LDA run on orthorhombic CaMg2SeS2 in No. 71 (remark: doubtful: it includes the strain energy of another functional's geometry) finished: mixing enthalpy with respect to Immm CaMg2S3 and Immm CaMg2Se3 = 10.73 meV/atom